Relaxed structures from a DFT study of AlH3(N(CH3)3) adsorbed on Al/Ni-terminated NiAl(110) precovered with 2.4 dmap per nm²

They can include metastable forms and reference structures, such as a clean host or a free molecule. Learned potentials proposed many of the starting structures, and made any amorphous part.

A slab (Al57C23H60N5Ni56O4), relaxed in rev-vdW-DF2 with the first 56 atoms held:
205
Lattice="14.112 0 0 -4.704 11.6418 0 0 0 27.5" pbc="T T F"
Ni 0 0 6
Ni 7.056 0 6
Al 4.704 0.832 6
Al 11.76 0.832 6
Ni 2.352 1.663 6
Ni 9.408 1.663 6
Al 0 2.495 6
Al 7.056 2.495 6
Ni 4.704 3.326 6
Ni 11.76 3.326 6
Al 2.352 4.158 6
Al 9.408 4.158 6
Ni 0 4.989 6
Ni 7.056 4.989 6
Al -2.352 5.821 6
Al 4.704 5.821 6
Ni 2.352 6.652 6
Ni 9.408 6.652 6
Al 0 7.484 6
Al 7.056 7.484 6
Ni -2.352 8.316 6
Ni 4.704 8.316 6
Al 2.352 9.147 6
Al 9.408 9.147 6
Ni 0 9.979 6
Ni 7.056 9.979 6
Al -2.352 10.81 6
Al 4.704 10.81 6
Ni 3.528 0 8.037
Ni 10.584 0 8.037
Al 1.176 0.832 8.037
Al 8.232 0.832 8.037
Ni 5.88 1.663 8.037
Ni 12.936 1.663 8.037
Al 3.528 2.495 8.037
Al 10.584 2.495 8.037
Ni 1.176 3.326 8.037
Ni 8.232 3.326 8.037
Al -1.176 4.158 8.037
Al 5.88 4.158 8.037
Ni 3.528 4.989 8.037
Ni 10.584 4.989 8.037
Al 1.176 5.821 8.037
Al 8.232 5.821 8.037
Ni -1.176 6.652 8.037
Ni 5.88 6.652 8.037
Al 3.528 7.484 8.037
Al 10.584 7.484 8.037
Ni 1.176 8.316 8.037
Ni 8.232 8.316 8.037
Al -1.176 9.147 8.037
Al 5.88 9.147 8.037
Ni -3.528 9.979 8.037
Ni 3.528 9.979 8.037
Al 1.176 10.81 8.037
Al 8.232 10.81 8.037
Ni 2.367 1.625 10.048
Ni 9.41 1.685 10.033
Al -0.012 2.497 10.05
Ni 4.716 3.304 10.024
Al 2.358 4.152 10.02
Al 9.404 4.153 10.043
Al 4.712 5.823 10.034
Ni 2.323 6.63 10.013
Ni 9.396 6.637 10.037
Al 0.001 7.481 10.036
Ni -2.351 8.297 10.004
Al 2.34 9.149 10.031
Al 9.425 9.151 9.998
Ni -0.026 10.001 10.045
Al 4.709 10.841 10.046
Ni 7.044 0.036 10.079
Ni 14.104 0.005 10.138
Al 4.707 0.837 10.128
Al 11.75 0.833 10.053
Al 7.048 2.492 10.124
Ni 11.734 3.323 10.053
Ni 7.075 5.008 10.094
Al 11.765 5.804 10.086
Al 7.055 7.481 10.097
Ni 4.743 8.352 10.099
Ni 7.065 9.968 10.066
Al -2.343 10.817 10.081
Ni 0.014 4.997 10.159
Ni 1.201 3.325 11.908
Ni 3.514 4.998 11.927
Ni 8.347 8.374 11.919
Ni -3.516 9.874 11.908
Ni 3.528 10.001 11.927
Ni 10.6 0.062 11.99
Ni 12.806 1.78 11.952
Ni 8.327 3.365 11.997
Ni 10.524 4.923 11.985
Ni 5.854 6.577 11.994
Ni -1.145 6.72 11.964
Al 3.471 7.497 12.028
Ni 1.148 8.253 11.973
Al 3.496 2.566 12.094
Al 5.871 4.129 12.099
Al 10.597 7.429 12.138
Al -1.172 9.124 12.124
Al 1.194 10.726 12.072
Al 1.147 0.869 12.205
Al 8.287 0.851 12.157
Al -1.212 4.185 12.249
Al 5.886 9.248 12.242
Al 8.23 10.831 12.231
Ni -1.209 11.632 12.213
Ni 5.891 1.603 12.284
Al 8.212 5.835 12.41
Al 1.288 5.809 12.634
Al 10.55 2.499 12.923
O 13.999 0.196 13.515
O -0.275 5.18 13.638
O 5.696 8.006 13.589
H -1.632 11.482 13.691
H 6.205 1.66 13.825
Al 4.566 0.901 14.177
H 8.243 8.167 14.534
H 2.017 10.216 14.54
H 3.879 6.673 14.609
O 10.825 2.376 14.684
H 5.915 5.273 14.739
N 7.87 6.104 14.679
H 9.55 4.843 14.832
H -1.821 7.066 14.802
H 2.641 7.936 14.811
H -3.755 10.13 14.838
H -0.602 2.39 14.928
H 7.246 4.115 14.945
H 3.376 4.406 14.868
H 11.546 5.458 14.902
N 1.944 5.948 14.869
H 9.879 6.592 14.933
C 6.133 7.96 14.941
H -0.272 9.487 14.889
C 13.847 0.267 14.957
H 1.708 3.849 15
C -0.449 5.433 15.05
H 1.12 1.899 15.133
H 0.466 7.367 15.149
C 7.567 7.499 15.101
H 6.587 10.077 15.119
H 12.783 0.051 15.161
H 3.821 1.899 15.206
C 6.9 5.127 15.204
C 9.19 5.797 15.239
C 2.97 6.946 15.16
C 2.404 4.628 15.329
C -1.777 6.091 15.316
C 0.077 1.672 15.41
H 4.895 9.643 15.44
C 0.683 6.342 15.492
H 5.49 7.239 15.475
C 1.955 10.767 15.491
H 2.642 11.622 15.468
H 9.683 0.375 15.617
H -0.397 4.459 15.569
C 5.937 9.323 15.588
C -4.089 10.834 15.621
N 0.568 11.247 15.707
H 9.14 2.946 15.756
C -0.322 10.069 15.821
C 10.129 2.457 15.904
H -1.356 10.398 15.981
H -3.175 11.331 16.034
H 3.188 6.984 16.247
H 7.821 7.595 16.177
H 6.813 5.217 16.306
H 9.145 5.757 16.346
H 10.554 8.385 16.278
H 2.238 10.094 16.32
H 2.497 4.61 16.434
H -1.937 6.232 16.398
C 9.864 1.049 16.47
H -0.011 1.764 16.504
H 11.126 4.29 16.52
H 0.759 6.345 16.601
H 6.166 9.29 16.665
H -0.002 9.44 16.673
N 9.346 10.057 16.657
H 5.909 1.228 16.908
C 10.983 3.27 16.884
C 5.233 0.366 16.982
H 10.802 0.698 16.962
H 11.972 2.792 16.958
C 10.215 8.992 17.129
H 4.212 0.718 17.168
N 8.719 0.92 17.394
H 4.213 10.467 17.424
H 8.17 11.629 17.43
H -2.994 9.381 17.659
H 8.344 2.959 17.797
H 9.669 8.342 17.831
C 8.89 10.873 17.771
H 0.863 11.356 17.808
H 10.555 3.323 17.893
C 4.106 11.308 18.121
C 8.466 2.006 18.326
H -4.381 11.398 18.286
H 8.383 10.234 18.51
H 3.197 11.151 18.723
H 4.981 11.286 18.813
H 7.525 1.793 18.858
H 9.26 2.127 19.099

A slab (Al57C23H60N5Ni56O4), relaxed in rev-vdW-DF2 with the first 56 atoms held:
205
Lattice="14.112 0 0 -4.704 11.6418 0 0 0 27.5" pbc="T T F"
Ni 0 0 6
Ni 7.056 0 6
Al 4.704 0.832 6
Al 11.76 0.832 6
Ni 2.352 1.663 6
Ni 9.408 1.663 6
Al 0 2.495 6
Al 7.056 2.495 6
Ni 4.704 3.326 6
Ni 11.76 3.326 6
Al 2.352 4.158 6
Al 9.408 4.158 6
Ni 0 4.989 6
Ni 7.056 4.989 6
Al -2.352 5.821 6
Al 4.704 5.821 6
Ni 2.352 6.652 6
Ni 9.408 6.652 6
Al 0 7.484 6
Al 7.056 7.484 6
Ni -2.352 8.316 6
Ni 4.704 8.316 6
Al 2.352 9.147 6
Al 9.408 9.147 6
Ni 0 9.979 6
Ni 7.056 9.979 6
Al -2.352 10.81 6
Al 4.704 10.81 6
Ni 3.528 0 8.037
Ni 10.584 0 8.037
Al 1.176 0.832 8.037
Al 8.232 0.832 8.037
Ni 5.88 1.663 8.037
Ni 12.936 1.663 8.037
Al 3.528 2.495 8.037
Al 10.584 2.495 8.037
Ni 1.176 3.326 8.037
Ni 8.232 3.326 8.037
Al -1.176 4.158 8.037
Al 5.88 4.158 8.037
Ni 3.528 4.989 8.037
Ni 10.584 4.989 8.037
Al 1.176 5.821 8.037
Al 8.232 5.821 8.037
Ni -1.176 6.652 8.037
Ni 5.88 6.652 8.037
Al 3.528 7.484 8.037
Al 10.584 7.484 8.037
Ni 1.176 8.316 8.037
Ni 8.232 8.316 8.037
Al -1.176 9.147 8.037
Al 5.88 9.147 8.037
Ni -3.528 9.979 8.037
Ni 3.528 9.979 8.037
Al 1.176 10.81 8.037
Al 8.232 10.81 8.037
Al 11.757 0.838 10.017
Al -0.003 2.502 10.02
Ni 11.739 3.337 10.006
Al 9.397 4.149 10.028
Al 2.346 4.162 10.033
Al -2.35 5.825 10.048
Ni 9.375 6.618 10.042
Ni 2.339 6.66 10.018
Al 0.001 7.493 10.023
Al 7.051 7.474 10.028
Ni -2.378 8.342 10.012
Ni 4.718 8.319 10.009
Al 9.4 9.136 10.041
Al 2.352 9.154 10.035
Ni 7.066 9.971 10.021
Ni 7.088 0.041 10.119
Al 4.718 0.848 10.102
Ni 2.387 1.627 10.084
Ni 9.392 1.646 10.076
Al 7.062 2.511 10.063
Al 4.705 5.817 10.07
Ni -0.024 10.016 10.061
Al -2.361 10.816 10.08
Al 4.709 10.807 10.068
Ni -4.701 11.639 10.101
Ni 4.744 3.342 10.22
Ni 0.011 4.997 10.156
Ni 7.049 4.988 10.151
Ni 10.647 0.009 11.94
Ni 12.905 1.715 11.898
Ni 1.136 3.31 11.923
Ni 10.547 4.961 11.935
Ni -1.151 6.707 11.914
Ni 1.182 8.252 11.949
Ni 8.206 8.276 11.931
Ni 8.279 3.358 11.959
Ni 3.406 5.053 11.954
Ni 5.928 6.683 11.96
Ni -3.496 9.825 11.97
Ni 3.544 9.941 11.962
Ni 6.044 1.619 12.059
Al 10.596 7.42 12.096
Al 3.561 7.492 12.103
Al -1.146 9.083 12.129
Al 1.229 10.711 12.095
Al 8.208 10.796 12.141
Ni -1.183 11.567 12.122
Al 1.121 0.84 12.196
Al 10.598 2.504 12.162
Al 3.402 2.625 12.18
Al -1.244 4.159 12.237
Al 5.891 9.154 12.184
Al 5.839 4.216 12.504
Al 8.259 5.827 12.484
Al 8.339 0.781 12.567
Al 1.139 5.851 12.697
O -4.472 11.13 13.417
H 6.33 1.832 13.547
O -0.239 4.808 13.713
H -1.49 11.585 13.661
Al 4.659 1.082 13.848
H 3.628 2.429 13.975
O 5.698 4.105 14.315
O 8.439 0.624 14.356
H 10.43 0.014 14.481
H 10.171 4.767 14.749
N 8.451 5.988 14.738
H 10.504 6.514 14.695
H 8.779 8.061 14.685
H 1.472 8.53 14.651
H -3.034 9.6 14.654
H 3.425 7.296 14.79
H 7.075 7.601 14.817
H 12.988 1.121 14.928
H 3.385 5.522 14.906
H 5.837 6.079 14.883
H 8.512 10.295 14.936
C 9.413 10.933 14.851
N 1.5 6.458 14.956
H -0.114 7.833 15.013
C 9.576 0.309 15.136
C -0.543 5.113 15.081
C 9.852 5.746 15.133
H -1.192 6.012 15.088
H 10.105 2.381 15.207
H 12.013 3.616 15.191
H 7.97 3.99 15.183
C 8.087 7.354 15.157
H 4.242 9.939 15.229
H 0.607 1.314 15.285
C 6.11 5.068 15.253
C 2.929 6.447 15.284
C 0.952 7.784 15.272
C -0.267 0.661 15.444
C 7.632 4.998 15.477
C -3.512 10.184 15.464
H 1.265 10.58 15.487
H 7.051 1.004 15.702
H 1.408 4.492 15.665
C 0.801 5.413 15.718
H -0.508 10.408 15.687
N 4.949 0.75 15.818
C -1.251 3.975 15.789
H -2.757 10.927 15.809
C 9.995 1.55 15.92
H -0.566 3.132 15.95
H 6.121 2.488 15.986
H 5.379 8.239 16.039
C 4.509 10.712 15.971
C 0.387 10.932 16.045
H -2.166 8.083 16.148
H 2.866 0.861 16.24
H 9.941 5.777 16.238
C 6.199 1.43 16.252
H 8.168 7.45 16.256
H 1.095 8.009 16.35
H 10.958 1.41 16.434
H 3.075 6.543 16.378
H 13.631 0.608 16.522
H 3.772 2.384 16.453
H 4.379 4.567 16.491
N 10.253 9.254 16.533
C 3.806 1.297 16.594
C 5.428 4.855 16.618
H 7.863 5.138 16.554
H 3.587 10.922 16.565
H 9.228 1.84 16.66
H -1.633 4.312 16.767
H 0.695 5.707 16.783
N 5.562 10.173 16.841
C -2.679 8.554 17.001
C 5.383 8.739 17.017
H 0.533 10.734 17.122
H 5.931 4.074 17.207
H 5.466 5.782 17.211
H 6.322 1.306 17.343
H 8.533 10.213 17.284
H 4.426 8.493 17.537
H -1.949 9.225 17.515
H 6.209 8.327 17.618
C 9.505 9.835 17.633
H 3.942 1.062 17.664
H -2.968 7.764 17.712
H 10.462 0.247 18.066
H -4.062 10.668 18.142
C 5.589 10.81 18.151
H 9.311 9.055 18.385
H 4.631 10.655 18.705
H 6.401 10.38 18.756

A slab (Al57C23H60N5Ni56O4), relaxed in rev-vdW-DF2 with the first 56 atoms held:
205
Lattice="14.112 0 0 -4.704 11.6418 0 0 0 27.5" pbc="T T F"
Ni 0 0 6
Ni 7.056 0 6
Al 4.704 0.832 6
Al 11.76 0.832 6
Ni 2.352 1.663 6
Ni 9.408 1.663 6
Al 0 2.495 6
Al 7.056 2.495 6
Ni 4.704 3.326 6
Ni 11.76 3.326 6
Al 2.352 4.158 6
Al 9.408 4.158 6
Ni 0 4.989 6
Ni 7.056 4.989 6
Al -2.352 5.821 6
Al 4.704 5.821 6
Ni 2.352 6.652 6
Ni 9.408 6.652 6
Al 0 7.484 6
Al 7.056 7.484 6
Ni -2.352 8.316 6
Ni 4.704 8.316 6
Al 2.352 9.147 6
Al 9.408 9.147 6
Ni 0 9.979 6
Ni 7.056 9.979 6
Al -2.352 10.81 6
Al 4.704 10.81 6
Ni 3.528 0 8.037
Ni 10.584 0 8.037
Al 1.176 0.832 8.037
Al 8.232 0.832 8.037
Ni 5.88 1.663 8.037
Ni 12.936 1.663 8.037
Al 3.528 2.495 8.037
Al 10.584 2.495 8.037
Ni 1.176 3.326 8.037
Ni 8.232 3.326 8.037
Al -1.176 4.158 8.037
Al 5.88 4.158 8.037
Ni 3.528 4.989 8.037
Ni 10.584 4.989 8.037
Al 1.176 5.821 8.037
Al 8.232 5.821 8.037
Ni -1.176 6.652 8.037
Ni 5.88 6.652 8.037
Al 3.528 7.484 8.037
Al 10.584 7.484 8.037
Ni 1.176 8.316 8.037
Ni 8.232 8.316 8.037
Al -1.176 9.147 8.037
Al 5.88 9.147 8.037
Ni -3.528 9.979 8.037
Ni 3.528 9.979 8.037
Al 1.176 10.81 8.037
Al 8.232 10.81 8.037
Ni 9.426 1.67 10.02
Al -0.017 2.478 10.031
Al 2.365 4.184 10.024
Al 9.403 4.168 10.031
Ni -0.017 4.969 10.024
Ni 7.037 4.973 10.046
Al 4.705 5.84 10.019
Al 11.754 5.825 10.041
Ni 2.353 6.684 10.031
Ni 9.409 6.662 10.003
Al -0.017 7.477 10.04
Al 7.033 7.485 10.048
Ni -2.372 8.298 10.018
Al 9.399 9.144 10.016
Al 2.338 9.157 10.046
Al -2.358 10.826 10.028
Ni 7.053 0.042 10.089
Al 11.758 0.831 10.055
Al 4.712 0.855 10.126
Ni 2.397 1.676 10.078
Al 7.078 2.509 10.077
Ni 11.741 3.316 10.129
Ni 4.699 8.341 10.146
Ni -0.035 10.011 10.074
Ni 7.052 9.976 10.148
Al 4.704 10.816 10.055
Ni 9.363 11.615 10.096
Ni 4.766 3.346 10.18
Ni 1.134 3.36 11.892
Ni 3.553 5.103 11.919
Ni 10.545 5.058 11.918
Ni 5.81 6.63 11.937
Ni 8.265 8.332 11.894
Ni -3.535 9.913 11.884
Ni 10.627 0.009 11.967
Ni 12.978 1.566 11.971
Ni 8.288 3.387 11.972
Ni -1.233 6.629 11.983
Ni 1.155 8.283 11.951
Ni 3.508 9.971 11.961
Al 1.186 0.83 12.069
Ni 6.03 1.695 12.102
Al 1.142 5.814 12.097
Al 8.203 5.867 12.097
Al -1.19 9.061 12.095
Al 1.203 10.737 12.116
Ni -1.229 11.511 12.109
Al 8.339 0.817 12.175
Al 3.435 2.684 12.162
Al -1.208 4.199 12.203
Al 10.586 2.523 12.276
Al 5.862 9.177 12.375
Al 3.461 7.501 12.502
Al 10.551 7.495 12.47
Al 5.871 4.249 12.644
Al 8.276 10.78 12.574
O 12.175 2.921 13.483
H 2.96 0.078 13.555
H 6.248 1.713 13.649
Al 4.578 1.022 13.823
H 3.596 2.414 13.958
O 5.952 8.627 14.058
H -3.588 10.12 14.318
O 5.753 4.169 14.44
O 8.538 10.695 14.352
H 8.47 3.921 14.513
H 1.209 8.146 14.634
H 8.428 8.255 14.594
H 0.373 3.65 14.659
H 10.711 5.484 14.699
H 1.723 5.854 14.702
N 10.419 7.582 14.704
H 11.443 0.986 14.817
H 0.254 1.882 14.801
H 3.421 5.293 14.786
H 9.02 6.02 14.843
N 3.172 7.401 14.802
C 12.456 2.886 14.922
H -2.025 8.862 14.888
H 2.447 9.38 14.939
H -1.658 7.13 14.968
H 4.516 9.758 15.033
C 9.618 10.03 14.966
C -0.158 2.833 15.173
H 6.889 5.72 15.233
C 2.706 6.043 15.158
C 10.047 6.232 15.159
C 2.13 8.362 15.199
C 9.339 8.517 15.158
C 5.202 8.901 15.215
H 12.052 3.838 15.31
C -2.378 7.902 15.281
H 0.033 10.066 15.303
C 6.634 4.652 15.434
H 5.076 6.796 15.439
H 7.664 2.756 15.544
C 7.911 3.821 15.458
C 11.716 1.722 15.592
C 4.408 7.653 15.587
H -1.587 10.734 15.64
H 2.02 11.548 15.606
H 9.385 0.495 15.671
N 4.691 0.486 15.789
C -0.537 10.749 15.948
H 6.811 10.066 16.049
H 0.769 0.117 16.163
H 2.818 1.366 16.247
H 6.455 1.558 16.228
H 9.143 8.302 16.229
C 6.097 0.526 16.263
H 12.407 1.189 16.285
N 10.511 2.153 16.294
H 0.028 2.906 16.258
H 8.58 4.082 16.288
H 2.604 5.962 16.26
H 10.112 6.171 16.263
H 1.94 8.285 16.29
C -4.215 10.705 16.311
H -2.436 7.94 16.387
C 6.143 9.254 16.367
H 4.228 2.445 16.45
C 9.659 1.016 16.602
C 3.858 1.423 16.592
H 4.813 4.619 16.564
H 6.747 8.374 16.635
H 4.124 7.68 16.66
C 5.889 4.611 16.794
H -3.414 10.194 16.87
H 8.986 10.681 16.93
H -0.45 10.436 17.003
H 8.744 1.369 17.101
H 6.153 0.148 17.299
H 10.156 0.286 17.28
H 6.109 3.638 17.307
H 11.447 3.763 17.291
H 8.196 5.945 17.328
H 5.577 9.567 17.259
C 10.835 2.877 17.512
H 3.911 1.146 17.66
N 6.14 5.726 17.701
H 9.911 3.218 18.003
H 11.4 2.243 18.239
C 7.51 5.801 18.172
H 4.178 5.711 18.445
H 7.825 4.882 18.725
C 5.213 5.694 18.817
H 7.618 6.661 18.849
H 5.335 4.784 19.453
H 5.367 6.577 19.456

A slab (Al57C23H60N5Ni56O4), relaxed in rev-vdW-DF2 with the first 56 atoms held:
205
Lattice="14.112 0 0 -4.704 11.6418 0 0 0 27.5" pbc="T T F"
Ni 0 0 6
Ni 7.056 0 6
Al 4.704 0.832 6
Al 11.76 0.832 6
Ni 2.352 1.663 6
Ni 9.408 1.663 6
Al 0 2.495 6
Al 7.056 2.495 6
Ni 4.704 3.326 6
Ni 11.76 3.326 6
Al 2.352 4.158 6
Al 9.408 4.158 6
Ni 0 4.989 6
Ni 7.056 4.989 6
Al -2.352 5.821 6
Al 4.704 5.821 6
Ni 2.352 6.652 6
Ni 9.408 6.652 6
Al 0 7.484 6
Al 7.056 7.484 6
Ni -2.352 8.316 6
Ni 4.704 8.316 6
Al 2.352 9.147 6
Al 9.408 9.147 6
Ni 0 9.979 6
Ni 7.056 9.979 6
Al -2.352 10.81 6
Al 4.704 10.81 6
Ni 3.528 0 8.037
Ni 10.584 0 8.037
Al 1.176 0.832 8.037
Al 8.232 0.832 8.037
Ni 5.88 1.663 8.037
Ni 12.936 1.663 8.037
Al 3.528 2.495 8.037
Al 10.584 2.495 8.037
Ni 1.176 3.326 8.037
Ni 8.232 3.326 8.037
Al -1.176 4.158 8.037
Al 5.88 4.158 8.037
Ni 3.528 4.989 8.037
Ni 10.584 4.989 8.037
Al 1.176 5.821 8.037
Al 8.232 5.821 8.037
Ni -1.176 6.652 8.037
Ni 5.88 6.652 8.037
Al 3.528 7.484 8.037
Al 10.584 7.484 8.037
Ni 1.176 8.316 8.037
Ni 8.232 8.316 8.037
Al -1.176 9.147 8.037
Al 5.88 9.147 8.037
Ni -3.528 9.979 8.037
Ni 3.528 9.979 8.037
Al 1.176 10.81 8.037
Al 8.232 10.81 8.037
Ni 2.368 1.625 10.048
Ni 9.41 1.685 10.03
Ni 4.715 3.304 10.024
Ni 11.736 3.325 10.048
Al 2.357 4.152 10.02
Al 9.406 4.153 10.044
Al 4.711 5.822 10.035
Ni 2.323 6.63 10.01
Ni 9.397 6.638 10.04
Al 0 7.481 10.032
Ni -2.353 8.302 9.998
Al 2.339 9.147 10.033
Al 9.424 9.152 9.998
Ni -0.029 9.999 10.046
Al 4.71 10.842 10.049
Ni 7.046 0.035 10.079
Ni 14.102 0.006 10.14
Al 4.708 0.836 10.127
Al 11.748 0.832 10.051
Al -0.013 2.497 10.054
Al 7.049 2.491 10.123
Ni 7.075 5.008 10.095
Al -2.346 5.806 10.084
Al 7.055 7.481 10.098
Ni 4.743 8.353 10.099
Ni 7.065 9.969 10.069
Al -2.344 10.819 10.082
Ni 0.014 4.995 10.164
Ni 1.207 3.323 11.91
Ni 3.506 4.998 11.93
Ni 8.351 8.374 11.918
Ni -3.516 9.873 11.908
Ni 3.528 9.998 11.928
Ni 10.605 0.07 11.998
Ni 12.792 1.781 11.953
Ni 8.332 3.363 11.997
Ni 10.533 4.922 11.985
Ni 5.855 6.575 11.995
Ni -1.14 6.716 11.956
Al 3.468 7.494 12.024
Ni 1.14 8.246 11.975
Al 3.499 2.565 12.095
Al 5.87 4.13 12.097
Al 10.604 7.428 12.139
Al -1.175 9.12 12.128
Al 1.195 10.723 12.071
Al 1.147 0.87 12.205
Al 8.291 0.851 12.158
Al 5.885 9.252 12.243
Al 8.23 10.836 12.235
Ni -1.205 11.63 12.212
Ni 5.893 1.603 12.281
Al -1.21 4.186 12.261
Al 8.217 5.832 12.404
Al 1.28 5.811 12.656
Al 10.546 2.499 12.953
O 14.025 0.171 13.519
O 5.717 8 13.586
O -0.231 5.088 13.673
H -1.622 11.478 13.693
H 6.209 1.663 13.821
Al 4.571 0.902 14.176
H 8.267 8.156 14.527
H 2.061 10.262 14.528
H 3.843 6.813 14.612
O 10.813 2.445 14.72
H 5.939 5.263 14.734
N 7.895 6.091 14.662
H 9.562 4.814 14.822
H -1.873 6.885 14.798
H 2.534 8.001 14.813
H -3.696 10.125 14.841
H -0.606 2.358 14.93
H 7.269 4.1 14.923
H 3.452 4.506 14.855
N 1.949 5.979 14.882
H 9.917 6.558 14.896
C 6.157 7.944 14.936
H -0.211 9.476 14.872
C 13.879 0.243 14.961
H 1.816 3.87 15.029
H 11.578 5.241 14.98
H 1.125 1.901 15.127
C -0.413 5.34 15.082
C 7.593 7.484 15.091
H 6.612 10.059 15.127
H 12.818 0.013 15.169
H 3.83 1.901 15.207
C 6.927 5.112 15.19
C 9.217 5.778 15.217
C 2.921 7.034 15.164
H 0.4 7.319 15.177
C 2.481 4.684 15.338
C -1.772 5.933 15.347
C 0.089 1.654 15.41
H 4.92 9.624 15.448
H 7.359 0.025 15.476
C 0.674 6.306 15.516
H 5.513 7.218 15.465
C 1.984 10.8 15.485
H 9.699 0.382 15.603
H -0.311 4.375 15.609
C 5.962 9.302 15.593
C -4.045 10.819 15.625
N 0.588 11.251 15.702
H 9.137 2.942 15.834
C -0.279 10.054 15.807
C 10.134 2.461 15.951
H -1.32 10.361 15.962
H -3.143 11.326 16.049
H 7.849 7.574 16.167
H 6.849 5.197 16.293
H 9.176 5.755 16.325
H 3.142 7.087 16.251
H 10.609 8.364 16.261
H 2.277 10.123 16.307
H 2.6 4.678 16.441
H -1.918 6.109 16.425
C 9.887 1.034 16.473
H 0.003 1.745 16.505
H 0.76 6.313 16.624
H 6.192 9.261 16.669
H 0.05 9.429 16.657
N 9.39 10.027 16.65
H 10.967 4.316 16.767
H 10.833 0.675 16.944
H 5.889 1.239 16.913
H 12.023 2.891 16.872
C 5.236 0.36 16.982
C 10.984 3.24 16.964
C 10.263 8.963 17.116
H 4.206 0.686 17.171
N 8.752 0.88 17.405
H 4.254 10.428 17.405
H 8.2 11.585 17.43
H -2.95 9.352 17.653
H 8.374 2.914 17.847
H 9.718 8.304 17.81
C 8.922 10.829 17.769
H 0.882 11.352 17.803
H 10.667 3.08 18.002
C 4.148 11.258 18.114
H -4.356 11.354 18.294
C 8.482 1.947 18.355
H 8.414 10.181 18.499
H 3.243 11.09 18.718
H 5.027 11.23 18.801
H 7.528 1.725 18.86
H 9.255 2.049 19.15
